First-principles data

* zinc-blende CdTe (F-43m), vacancy of Cd next to a vacancy of Te, charge 0, atom: Cd with 4 Te at 2.79 to 2.87 Å, 4.5 Å from the defect: r²SCAN QTAIM atomic charge of Cd in the ground state 0.59 e, defect-induced change in the Bader charge on cadmium -0.01 e